Computed values

Formula, Space group, Theory, Remark, r2SCAN activation energy for dissociation of adsorbed H₂ [eV], DFT-r2SCAN reaction barrier for H₂ dissociation starting from the free molecule and clean surface [eV], r2SCAN transition-state energy for H₂ dissociation [eV]
Ti₄NbN₄ (001) surface, "I4/m, No. 87", r2SCAN meta-GGA, "on (001), next to Ti", 0.43, 0.312, 0.31